First-principles data

## PbMoO4 (I41/amd)
r²SCAN, averaged at 300 K results
average effective mass of holes: 0.66 m_0

## AcAu$_{5}$In (#119)
DFT-r2SCAN results
ρ: 14.82 g/cm³
energy above the lowest-energy combination of other phases: -31 meV/atom
E$_{coh}$ per atom: 3.86 eV atom⁻¹
DOS at E$_{F}$: 0.43 per eV per atom